With scalar-relativistic MP2, we obtain for the Sr + Hf system (two neutral atoms in free space) (lowest-energy state found, separate α and β spatial orbitals) (remark: unlike r2SCAN's) an excess of α over β electrons at an interatomic distance of 1.2 Å of 0.00, an excess of α over β electrons at an interatomic distance of 1.8 Å of 0.00 and an excess of α over β electrons at an interatomic distance of 2 Å of 2. Calculations on the Zn + Tl system (two neutral atoms in free space) (lowest-energy state found, separate α and β spatial orbitals) with scalar-relativistic Hartree-Fock (remark: unlike r2SCAN's) yield an excess of α over β electrons at an interatomic distance of 1 Å of 3, an excess of α over β electrons at an interatomic distance of 1.5 Å of 3 and an excess of α over β electrons at an interatomic distance of 1.6 Å of 3.